Calculated properties

| crystal | symmetry | method | result |
|---|---|---|---|
| 2H-MoS2 | P63/mmc | hybrid DFT (HSE06) | calculated bandgap energy 1.44 eV |
| Cs3Ni(CN)3 | P-62m | DFT (r2SCAN) | calculated bandgap energy 1.60 eV |
| YAgO2 | R-3m | GW (G0W0 from r2SCAN) | calculated bandgap energy 4.29 eV |
| Ba4S3 | Pm-3m | DFT (r2SCAN) | mean atomic volume 37.5 Å³/atom |